Simulation summary

B3LYP-D4/C-PCM predicts that the second transition state in the aqueous oxidation of the Ge-Ge bond of GeH2(OH)-GeH3 (a cluster model of germanium) by H2O2 (3 further explicit waters, etchant at 1 mol/L, multistep oxidation; at this point: Ge-O forms, Ge-Ge breaks and O-O breaks) has a Ge-Ge distance (bond to the leaving group) of 2.538 Å and a magnitude of the imaginary frequency of 486 cm-1. RPBE on r2SCAN+rVV10 geometries predicts that one Ag atom on suspended single-layer 1H-MoSe₂ with a vacancy cluster of one Mo plus three nearest-neighbour Se atoms, cut from the top face (remark: the same calculation in r2SCAN+rVV10 missed its lab check) has a binding energy (at its deepest site, against the free atom, positive if bound) of 1.62 eV, an energy relative to the free atom (at the transition state for passing through) of -1.34 eV, an energy relative to an adatom on the pristine sheet (at its deepest site) of -1.46 eV and an energy relative to an adatom on the pristine sheet (at the transition state for passing through) of -1.18 eV. optB88-vdW//rev-vdW-DF2 gives HBr/Mo₃Si(110) (Si-terminated) (remark: the same calculation in rev-vdW-DF2 missed its lab check on binding energies; some starts fell apart, so it may be short-lived) a harmonic free energy of adsorption at 10 Pa (200 °C) of 0.67 eV, a harmonic free energy of adsorption at 10 Pa (300 °C) of 0.88 eV and a harmonic free energy of adsorption at 10 Pa (400 °C) of 1.08 eV. r2SCAN gives O-site N in amorphous In-Zn mixed oxide ([In]:[Zn] = 2:1) (at an O site with original In–O bond lengths of 2.05, 2.11 and 2.13 Å) (remark: a learned potential made the glass; not checked against measurements, and a related check on crystals missed; a single hole may be bound too weakly; one site in one model) an effective correlation energy U of 0.36 eV. r2SCAN ΔSCF on r2SCAN+rVV10 geometries gives a surface O atom (bonded to 3 Al; 3.8 Å below the adsorbate-free surface's top heavy atom) beside reacted InMe3 (split into C2H6In (on O) and CH3 (on Al)) on amorphous Al₂O₃ with 7.2 OH groups/nm² (at a coverage of 0.90/nm²) (remark: its lab check passed, but had no case like this; one small patch, and a learned potential made the glass; the surface is metastable, as it has a lower form; other products may be lower) a core-level O 1s binding energy (from the vacuum level of the adsorbate-free surface, calibrated to one measured line) of 535.77 eV, a core-level O 1s binding-energy shift (relative to the substrate's own line) of -0.26 eV, an initial-state part of the O 1s shift (relative to the substrate's own line) of -0.18 eV and a final-state (screening) part of the O 1s shift (relative to the substrate's own line) of -0.08 eV. LDA gives charge-compensated W-doped polar orthorhombic HfO₂ (Pca2_1) with W on 12.5% and vacancies on 6.25% of the cation sites (at zero stress, single quasirandom Hf₂₆W₄O₆₄ supercell without domain walls, tensor axes: 1 long axis, 3 along P (P = 0 in fluorite)) (remark: not checked against measurements) an elastic constant C11 of 276 GPa, an elastic constant C22 of 316 GPa, an elastic constant C33 of 335 GPa, an elastic constant C23 of 101 GPa, an elastic constant C13 of 82 GPa and an elastic constant C12 of 98 GPa. r2SCAN+rVV10 predicts that the reaction Sr-O + H2O → Sr-OH + H-O of one molecule with one Sr-O bond in SrTiO₃ in the amorphous state (one Sr–O bond (2.76 Å, chosen for a low saddle-point energy), Sr under attack 7-fold coordinated by O, leaving O shared by 2 Ti and 2 Sr at 93°, 95° and 135° to the bond) (remark: a learned potential made the glass; other bonds change too) has a zero-point correction to the energy of the molecule beside the bond before it reacts (relative to the free gas and the empty glass) of 0.10 eV. r2SCAN on r2SCAN+rVV10 geometries predicts that a Pca2_1 Hf₀.₅Zr₀.₅O₂ (100) slab in vacuum (8 cation layers) (polarization along the c axis, alternating Hf/Zr layers, coverage of 2 H₂O per 26 Å² on each surface) (remark: not checked against measurements) has an energy relative to the bulk monoclinic (P21/c) phase and free H2O at 0 K of 31.6 meV per cation and an energy of the crystal that it was cut from relative to the bulk monoclinic (P21/c) phase of 54.6 meV per cation. r2SCAN predicts that ZrO₂ (polar orthorhombic Pca2₁) doped with Gd on 6.25% of the cation sublattice and charge-balanced by vacancies on 1.56% of O sites (biaxially strained (0%) (001) film, one Zr₃₀Gd₂O₆₃ special quasi-random supercell, monodomain state, direction 1 the long axis and direction 3 the polar axis, with P measured from fluorite) (remark: not checked against measurements) has an elastic constant C11 of 337 GPa, an elastic constant C22 of 376 GPa, an elastic constant C33 of 382 GPa, an elastic constant C23 of 131 GPa, an elastic constant C13 of 109 GPa and an elastic constant C12 of 137 GPa. rev-vdW-DF2//r2SCAN+rVV10 predicts that HCl on clean β-Si₃N₄(0001) (coverage 0.67 per nm², reacted: split into Cl (on Si) and H (on N), 1 Cl-H bond opened) (remark: not checked against measurements; the surface is metastable, as it has a lower form; other products may be lower) has a reactive adsorption energy from the gas (negative if exothermic) of -3.36 eV. PBEsol ΔSCF on r2SCAN geometries gives an O atom (bonded to 2 Hf at 2.13 to 2.62 Å and 3 Ti at 2.17 to 2.19 Å; 1.3 Å outside the electrode's outer plane that the polarization points away from) in a stack of orthorhombic Hf0.5Zr0.5O2 between TiN(111) electrodes (remark: atoms' shifts narrowly missed their lab check; one small model of the interface; the stack's own moments are left out; the shift's zero is unsure by a few tenths of an eV) a core-level O 1s binding-energy shift (relative to the mean line 3 to 5.5 Å from the metal in the orthorhombic Hf0.5Zr0.5O2) of -0.13 eV, an initial-state part of the O 1s shift (relative to the mean line 3 to 5.5 Å from the metal in the orthorhombic Hf0.5Zr0.5O2) of 0.41 eV and a final-state (screening) part of the O 1s shift (relative to the mean line 3 to 5.5 Å from the metal in the orthorhombic Hf0.5Zr0.5O2) of -0.54 eV. scalar-relativistic r2SCAN predicts that an isolated pair of neutral C and Zn atoms (lowest electronic state found, relative to the separate atoms) (remark: not checked against measurements) has an interaction energy (0.4 Å apart) of 734.0 eV, an interaction energy (0.45 Å apart) of 527.7 eV, an interaction energy (0.5 Å apart) of 376.9 eV, an interaction energy (0.6 Å apart) of 200.2 eV, an interaction energy (0.7 Å apart) of 113.9 eV and an interaction energy (0.8 Å apart) of 68.51 eV. transition-state theory on optB88-vdW//r2SCAN+rVV10 gives the reaction OH* + CF3COOH → O2CCF3* + H2O on amorphous HfO₂ with 6.7 OH/nm² (at a gas pressure of 10 Pa, in a 1.19 nm² simulation cell) (remark: r2SCAN+rVV10 missed its lab check on sticking probabilities; an upper limit; no saddle was found; one patch of a glass that a learned potential made; with estimated vibrations) a log10 of the reaction probability per collision (250 °C) of 0.0. r2SCAN predicts that single hydrogen atom at an oxygen vacancy site in amorphous In-Sn-Zn oxide, cation ratio In:Sn:Zn = 3:1:2 (site average, EF at the conduction-band edge, referenced to ½O₂ and ½H₂) (remark: a learned potential made the glass; not checked against measurements) has a formation energy (charge +1) of 2.62 eV. PBEsol ΔSCF on r2SCAN+rVV10 geometries predicts that a Sn atom (bonded to 4 N, and to 2 Al and 2 Ru of the surface) of intact adsorbed Sn(NMe2)4 on bare (110) face of RuAl (at a coverage of 1.00/nm²) (remark: not checked against measurements; partly dissociated, with a bond stretched by over 18%; at best metastable, as a reacted form is lower) has a core-level Sn 3d5/2 binding-energy shift (relative to Sn bonded to 4 N in gaseous Sn(NMe2)4, after adding the adsorbate-free surface's work function) of -1.03 eV. rev-vdW-DF2 gives CHCN/CoSi₂(111) (Si-terminated) (remark: this method missed its lab check) a formation energy (against CH4(g), NH3(g) and H2(g)) of 3.55 eV. HSE06 ΔSCF on r2SCAN+rVV10 geometries predicts that a surface Si atom (bonded to 3 Si, and to Si of the adsorbate; level with the adsorbate-free surface's top heavy atom) beside the adsorbed product of the step Si-H* + SiPh(OMe)3 → Si-SiPh(OMe)2* + MeOH on hydrogen-passivated Si(100)-2×1 surface with a single H on every dimer atom (at a coverage of 0.85/nm²) (remark: its lab check passed, but had no case like this; the product may have lower forms) has a core-level Si 2p3/2 binding energy (from the vacuum level of the adsorbate-free surface, calibrated to one measured line) of 103.87 eV and a core-level Si 2p3/2 binding-energy shift (relative to the substrate's own line) of -0.04 eV. r2SCAN+rVV10 gives atomic H adsorbed on fluorinated bixbyite Y2O3(111), with 3.1 bridging F per nm² (coverage 0.52 per nm²) a deformation energy of the surface of 1.49 eV, an interaction energy of the deformed adsorbate and surface of -2.76 eV, a nonlocal dispersion term of the adsorption energy of -0.06 eV, a zero-point energy change on adsorption of 0.30 eV and a highest harmonic wavenumber of the adsorbate of 3667 cm-1. r2SCAN+rVV10 with PBEsol's Born charges and ε∞ predicts that MgO in the rock-salt structure with Be occupying 4 of the 16 Mg sites in the cell (one quasi-random cell, (111) film at -1% biaxial strain, space group P1, pseudocubic axes a ≤ b ≤ c, single domain at 0 K and fixed strain) (remark: this method missed its lab check; for one orientation of the dopants; r2SCAN+rVV10 misses the rise in permittivity seen in real (Be,Mg)O films) has a lowest principal static permittivity of 8.46, a middle principal static permittivity of 8.87 and a highest principal static permittivity of 11.0. rev-vdW-DF2 gives CH₃CH(CH₃)CHC(CH₃)CH₃* on Ru(101̄1) a zero-point energy change on adsorption of -0.07 eV, a net Bader charge on the adsorbate of -0.23 e, a work function change on adsorption (one adsorbate per 0.93 nm²) of -1.16 eV and a highest harmonic wavenumber of the adsorbate of 3039 cm-1. r2SCAN+rVV10//rev-vdW-DF2 predicts that the surface reaction SiI₃CH₃* → SiI₂CH₃* + I* on the Si-terminated PtSi(011) surface (axes b < a < c) (remark: not checked against measurements) has a reaction energy (each species adsorbed separately) of -1.86 eV. HSE06 predicts that the complex formed by an As vacancy defect and a N-for-As substitution in GaAs (gallium monoarsenide) (lowest-energy configuration for each charge state) has a lowest principal value of the elastic dipole (positive if it expands the crystal) (charge +1, Fermi level at the valence band top) of -24.6 eV, a middle principal value of the elastic dipole (positive if it expands the crystal) (charge +1, Fermi level at the valence band top) of -14.7 eV and a highest principal value of the elastic dipole (positive if it expands the crystal) (charge +1, Fermi level at the valence band top) of -9.5 eV. r2SCAN gives polar orthorhombic (Pca21) HfO2 with Sr on 3.12% of the cation sites and compensating vacancies on 1.56% of the O sites ((001) film at -3% biaxial strain, one quasi-random Hf31SrO63 cell, uniform polarization reversal with oxygen crossing the cation planes, through Pbcm) (remark: the same calculation in r2SCAN+rVV10 missed its lab check; real films switch at far lower fields) an intrinsic coercive field from the path's steepest slope (forward) of 22.0 MV/cm and an intrinsic coercive field from the path's steepest slope (backward) of 20.0 MV/cm. r2SCAN with half a core hole gives an O atom (of a hydroxyl; neighbours Ga at 2.09 Å (which has 5 O), In at 2.11 Å (5 O), Zn at 2.23 Å (5 O); H at 0.991 Å; 0.99 Å from the defect) at interstitial H (charge +1; as a hydroxyl; nearest metals In at 2.5 Å, Ga at 2.6 Å, Ga at 2.7 Å, Zn at 2.7 Å and In at 3.0 Å) in InGaZnO₄ in the amorphous state (1 eV line broadening, absolute energy scale set by the measured peak of ZnO) (remark: such values missed their lab check; a learned potential made the glass) an onset of the O K-edge absorption (where the cross-section reaches 0.25 Mb) of 533.16 eV, a centroid of the O K-edge absorption (over 528 to 548 eV) of 539.87 eV, a peak energy of the O K-edge absorption (1st of 2 peaks) of 538.0 eV and a peak energy of the O K-edge absorption (2nd of 2 peaks) of 540.6 eV.